monoclinic HfO2, oxygen monovacancy adjacent to oxygen-site sulfur (V_O–S_O), charge 0, on the O site with 3 Hf at 2.04 to 2.14 Å, atom: Hf with 5 O at 2.03 to 2.32 Å and 1 S at 2.36 Å, 2.2 Å from the defect / r2SCAN ΔSCF (remark: such values missed their lab check, which had only other elements; the frozen core may make Hf's shifts 10 to 20% too large) / core-level Hf 4f binding-energy shift (relative to the perfect crystal) -1.05 eV / initial-state part of the Hf 4f shift (relative to the perfect crystal) -0.48 eV / final-state (screening) part of the Hf 4f shift (relative to the perfect crystal) -0.57 eV
all-amorphous HfO2-on-SiO2 stack, Hf atom (bonded to 5 O at 1.93 to 2.13 Å; 2.0 Å from the defect's centre; 1.3 Å into the amorphous HfO2 from the interface) at an O vacancy (charge +2; 0.3 Å into the amorphous HfO2 from the interface) in a stack / r2SCAN ΔSCF on HSE06 geometries (remark: atoms' shifts narrowly missed their lab check; one small model of the interface; includes a wider rearrangement of the stack; atoms move off their sites; the frozen core made Hf's shifts 21% too large in test molecules) / core-level Hf 4f binding-energy shift (relative to the mean line inside the amorphous HfO2 without the defect) 0.91 eV